ωB97M-V//r²SCAN+rVV10 gives Mo(CO)6 adsorbed on clean, unfunctionalized surface of amorphous HfO2 (1.19 nm² cell) (remark: not checked against measurements; one patch of a glass that a learned potential made) a ΔE_ads for the molecularly adsorbed state (negative = stable) of -1.22 eV.
r²SCAN+rVV10 gives Mo(CO)6 adsorbed on a full inhibitor layer of 1,3-dimethylimidazol-2-ylidene (bound by IMe → C5H7N2* + ½ H2; 3.4 per nm²) on bare TiN(100) slab (1.78 nm² cell) (remark: not checked against measurements; its electronic state is in doubt; the adsorbed precursor is ionized, so this holds only at about one per cell) a ΔE_ads for the molecularly adsorbed state (negative = stable) of -0.85 eV.
r²SCAN+rVV10 predicts that triethylaluminium adsorbed on a full inhibitor layer of aniline (bound by aniline → C6H6N* + ½ H2; 5.4 per nm²) on bare Cu(111) (1.48 nm² cell) (remark: not checked against measurements) has a ΔE_ads for the molecularly adsorbed state (negative = stable) of -0.54 eV.